Simulation summary

Arsenic at the fluorine position (AsF) in rhombohedral yttrium oxyfluoride (R3̄m) (dopant-favourable growth limit, (Δμ_As, Δμ_F) = (0, -4.97) eV with respect to the elements) was studied in r2SCAN with HSE06 band edges (remark: an unsure finite-size correction; not checked against measurements), where its formation energy with Fermi level at valence band top (charge +6) equals -9.57 eV and its formation energy with Fermi level at valence band top (charge +5) equals -7.29 eV.
Within r2SCAN+rVV10 with HSE06 band edges, iron at the gallium position (FeGa) in tetragonal ordered Ga₀.₅Al₀.₅Sb (P4̄m2) (alloy with ordered site occupancies, growth conditions best suited to forming the defect, μ_Fe − μ_Fe(elemental) = -0.1 eV, μ_Ga − μ_Ga(elemental) = -0.41 eV) (remark: the defect may not keep this charge in a larger cell; not checked against measurements) is found to have a formation energy with Fermi level at valence band top (charge +1) of 2.09 eV.
Within r2SCAN with HSE06 band edges, a substitutional Rh impurity at the Dy site in cubic Dy₂O₃ (Wyckoff site 8a, coordination number 6 with O ligands, mean distance 2.28 Å, optimal growth conditions for this dopant, elemental-referenced chemical potentials 0 eV (Rh) and -6.89 eV (Dy)) (remark: the guest's 4f shell is frozen; not checked against measurements) is found to have a formation energy with Fermi level at valence band top (charge -3) of 14.33 eV and a formation energy with Fermi level in mid gap of 1.33 eV.
Chromium at the carbon position (CrC) in orthorhombic silicon carbodiimide nitride (Si₂CN₄) (Aea2) (μ_Cr − μ_Cr(elemental) = -1.75 eV, μ_C − μ_C(elemental) = 0 eV) was studied in r2SCAN with HSE06 band edges (remark: the host itself is unstable; the chemical potentials are unsure; not converged with the cell's size; an unsure finite-size correction; not checked against measurements), where its formation energy with Fermi level at valence band top (charge -3) equals 17.16 eV and its formation energy with Fermi level at valence band top (charge -4) equals 23.17 eV.
An interstitial chlorine atom (Clᵢ) in zircon (ZrSiO₄) (best-case growth conditions for incorporation, μ_Cl = -1.2 eV with the elemental standard state as zero) was studied in r2SCAN with HSE06 band edges (remark: a lower state may be missing; the defect may not keep this charge in a larger cell; an unsure finite-size correction; not checked against measurements), where its formation energy with Fermi level at valence band top (charge +5) equals 1.07 eV.
Phosphorus at the germanium position (PGe) in triclinic ordered GeSe₀.₂₅S₀.₇₅ (P1̄) (ordered alloy, 2i, first shell of 2 S plus 1 Se averaging 2.47 Å, optimal growth conditions for this defect, elemental-referenced chemical potentials -0.09 eV for P and 0 eV for Ge) was studied in r2SCAN+rVV10 with HSE06 band edges (remark: not checked against measurements), where its formation energy with Fermi level at valence band top (charge +1) equals 0.37 eV, its formation energy with Fermi level at valence band top (charge 0) equals 1.60 eV, its formation energy with Fermi level at valence band top (charge -1) equals 2.37 eV and its formation energy with Fermi level in mid gap equals 1.17 eV.
Iridium at the tellurium position (IrTe) in α-tellurium dioxide (dopant-favourable growth limit, (Δμ_Ir, Δμ_Te) = (-0.66, -0.97) eV with respect to the elements) was studied in r2SCAN with HSE06 band edges (remark: not checked against measurements), where its formation energy with Fermi level at valence band top (charge +2) equals 0.55 eV, its formation energy with Fermi level at valence band top (charge +1) equals 1.55 eV, its formation energy with Fermi level at valence band top (charge 0) equals 2.95 eV, its formation energy with Fermi level at valence band top (charge -1) equals 4.83 eV, its formation energy with Fermi level at valence band top (charge -2) equals 7.60 eV and its formation energy with Fermi level at valence band top (charge -3) equals 10.33 eV.
Beryllium at the hafnium position (BeHf) in hafnon (hafnium orthosilicate) (dopant-favourable growth limit, (Δμ_Be, Δμ_Hf) = (-4.91, -9.45) eV with respect to the elements) was studied in r2SCAN with HSE06 band edges (remark: not checked against measurements), where its formation energy with Fermi level at valence band top (charge +2) equals 4.61 eV, its formation energy with Fermi level at valence band top (charge +1) equals 5.79 eV, its formation energy with Fermi level at valence band top (charge 0) equals 6.60 eV, its formation energy with Fermi level at valence band top (charge -2) equals 9.39 eV and its formation energy with Fermi level in mid gap equals 2.14 eV.
Within r2SCAN+rVV10 with HSE06 band edges, interstitial O in zinc-blende CdTe (F-43m) (in the growth that favours it most, with chemical potentials relative to the elements of -1.81 eV for O) (remark: a lower state may be missing; not checked against measurements) is found to have a formation energy with Fermi level at valence band top (charge 0) of 1.71 eV, a formation energy with Fermi level at valence band top (charge -2) of 4.08 eV and a formation energy with Fermi level in mid gap of 1.71 eV.
Silicon at the nitrogen position (SiN) in monoclinic YAl₃N₄ (Cm) (ordered alloy, substitution at a 2a site surrounded by 4 aluminum atoms on average 2.02 Å away, grown to best favour this substitution, with silicon and nitrogen chemical potentials of -0.2 and -2.3 eV referenced to the pure elements) was studied in r2SCAN with HSE06 band edges (remark: a lower state may be missing; the host itself is unstable; the chemical potentials are unsure; an unsure finite-size correction; not checked against measurements), where its formation energy with Fermi level at valence band top (charge +3) equals -3.01 eV.
Interstitial Ru in Mg3CdTe4 (P-43m) (an ordered alloy, in the growth that favours it most, with chemical potentials relative to the elements of 0 eV for Ru) was studied in r2SCAN+rVV10 with HSE06 band edges (remark: a lower state may be missing; an unsure finite-size correction; not checked against measurements), where its formation energy with Fermi level at valence band top (charge +4) equals 2.17 eV and its formation energy with Fermi level at valence band top (charge +3) equals 1.57 eV.
Within r2SCAN with HSE06 band edges, lithium at the lead position (LiPb) in tetragonal PTO (P4mm) (dopant-favourable growth limit, (Δμ_Li, Δμ_Pb) = (-3.05, -1.59) eV with respect to the elements) (remark: not checked against measurements) is found to have a formation energy with Fermi level at valence band top (charge -1) of 1.73 eV and a formation energy with Fermi level in mid gap of 0.20 eV.
Within r2SCAN with HSE06 band edges + a hydrogenic model with r2SCAN's band mass, an interstitial lithium atom (Liᵢ) in magnesium aluminum oxide spinel (Fd3̄m) (best-case growth conditions for incorporation, μ_Li = -0.65 eV with the elemental standard state as zero) (remark: a lower state may be missing; not checked against measurements) is found to have a formation energy with Fermi level at valence band top (charge 0) of 4.51 eV.
An interstitial tantalum atom (Taᵢ) in monoclinic ordered Sc₀.₁₂₅Al₀.₈₇₅N (Cm) (ordered alloy, elemental reference states for all atomic chemical potentials) was studied in HSE06 (remark: a lower state may be missing; not converged with the cell's size; a hybrid suits this metal reservoir poorly; not checked against measurements), where its formation energy with Fermi level at valence band top (charge 0) equals 9.00 eV.
Within r2SCAN+rVV10 with HSE06 band edges, scandium at the zinc position (ScZn) in cubic zinc telluride (ZnTe) (F4̄3m) (dopant-favourable growth limit, (Δμ_Sc, Δμ_Zn) = (-2.03, -0.01) eV with respect to the elements) (remark: not checked against measurements) is found to have a formation energy with Fermi level at valence band top (charge +1) of 0.11 eV, a formation energy with Fermi level at valence band top (charge -1) of 4.02 eV, a formation energy with Fermi level at valence band top (charge -2) of 6.76 eV, a formation energy with Fermi level at valence band top (charge -3) of 9.19 eV and a formation energy with Fermi level in mid gap of 1.27 eV.
Cobalt at the strontium position (CoSr) in cubic perovskite STO (Δμ_i = 0 for all elements, relative to the elemental phases) was studied in HSE06 (remark: not converged with the cell's size; a hybrid suits this metal reservoir poorly; not checked against measurements), where its formation energy with Fermi level at valence band top (charge +3) equals 3.28 eV.